First-principles data

[DFT (r2SCAN)] Ca5As4P4(110) surface (C2/m, no. 12), terminated by P over As: electron work function = 4.03 eV
[DFT (r2SCAN)] AlPtMg(001) surface (Pnma, no. 62), terminated by Mg over Pt: electron work function = 3.94 eV
[DFT (r2SCAN)] NiAs-type TiSe (P63/mmc), (10-11) surface, ending in half a plane of Ti over Se: electron work function = 3.14 eV
[DFT (r2SCAN)] Ir3Ca2O8(01-12) surface (R-3m, no. 166), terminated by Ir over O: electron work function = 4.51 eV
[DFT (r2SCAN)] RuCo3(10-10) surface (P-6m2, no. 187), terminated by CoRu over 2 Co: electron work function = 4.56 eV
[DFT (r2SCAN)] E-Al18Cr2Mg3(111) surface, terminated by 3 Al over Mg3Cr: electron work function = 4.22 eV
[r²SCAN+rVV10] BiLa3AsO(10-1) surface (P21/m, no. 11), terminated by Bi over 2 La: electron work function = 3.84 eV
[DFT (r2SCAN)] Ni4Nb5P4(001) surface (I4/m, no. 87), terminated by Ni4Nb5P4 over Ni4Nb5P4: electron work function = 4.25 eV
[DFT (r2SCAN)] Si7C(210) surface (P-43m, no. 215), terminated by half a plane of Si over 2 Si: electron work function = 4.85 eV
[DFT (r2SCAN)] Fe2W(10-11) surface (P63/mmc, no. 194), terminated by half a plane of Fe over 2 Fe: electron work function = 4.33 eV
[DFT (r2SCAN)] Al8NbHf3(10-11) surface (R3m, no. 160), terminated by Al over Hf, 3 Al, Hf, Al and Nb: electron work function = 4.09 eV
[DFT (r2SCAN)] Pt4Sr3Si2(100) surface (C2/m, no. 12), terminated by Sr over Sr and PtSi: electron work function = 2.44 eV
[DFT (r2SCAN)] MAB phase Mn2AlB2 (Cmmm), (001) surface, ending in half a plane of Mn over AlB2: electron work function = 3.64 eV
[DFT (r2SCAN)] PbNiY(100) surface (Pnma, no. 62), terminated by Y over NiPb: electron work function = 2.69 eV
[DFT (r2SCAN)] SrNi2Sn2 (P4/nmm), (101) surface, ending in half a plane of Sr over NiSn: electron work function = 3.00 eV
[DFT (r2SCAN)] Sn2Zn2Sr(001) surface (P21/m, no. 11), terminated by half a plane of Sr over Zn: electron work function = 3.03 eV
[DFT (r2SCAN)] Ga2Pt2Ba(001) surface (P21/c, no. 14), terminated by half a plane of Ba over Pt: electron work function = 2.56 eV
[DFT (r2SCAN)] Al5AuPtBa(001) surface (Imm2, no. 44), terminated by 2 Al over Au: electron work function = 4.29 eV
[DFT (r2SCAN)] T′-phase neodymium cuprate(101) surface, terminated by CuO over O: electron work function = 5.54 eV
[DFT (r2SCAN)] InPd2Sr2(11-1) surface (C2/c, no. 15), terminated by In over Sr: electron work function = 2.94 eV
[DFT (r2SCAN)] Pd2GdGe2(001) surface (I4/mmm, no. 139), terminated by half a plane of Gd over Ge: electron work function = 3.09 eV
[DFT (r2SCAN)] Ru3Zr2Sb2(01-12) surface (R3m, no. 160), terminated by half a plane of Ru over 2 Zr: electron work function = 3.47 eV
[DFT (r2SCAN)] MnZr2Se4 (C2/m), (001) surface, ending in Se over Zr: electron work function = 4.06 eV
[DFT (r2SCAN)] AlNi3Y4(001) surface (Pmm2, no. 25), terminated by Y over Ni, Ni, Y and Y: electron work function = 2.78 eV
[DFT (r2SCAN)] CuHf4P(001) surface (P4/mcc, no. 124), terminated by CuP over 4 Hf: electron work function = 4.39 eV
[DFT (r2SCAN)] ScHfCoIr (F-43m), (111) surface, ending in half a plane of Co over Hf: electron work function = 3.41 eV
[DFT (r2SCAN)] Ga2Pt3Ca(10-10) surface (P6/mmm, no. 191), terminated by Ga over 2 Pt: electron work function = 4.36 eV
[DFT (r2SCAN)] Zr6SiSb2(11-20) surface (P-62m, no. 189), terminated by Zr over 2 Zr: electron work function = 3.63 eV
[DFT (r2SCAN)] YbRh2Si2 (I4/mmm), (103) surface, ending in Rh over Si: electron work function = 4.02 eV
[DFT (r2SCAN)] Fe3MnSi4(11-20) surface (R3, no. 146), terminated by half a plane of Si over FeSi: electron work function = 4.69 eV
[DFT (r2SCAN)] IrBi3O7(110) surface (Cmcm, no. 63), terminated by half a plane of O over 3 O: electron work function = 5.19 eV
[DFT (r2SCAN)] DyCuPb (P63mc), (10-12) surface, ending in Cu over Pb: electron work function = 3.71 eV